formula	space group	functional	total magnetic moment per atom [μB/atom]
EuP₂N₄	I-4	DFT (PBE)	1.00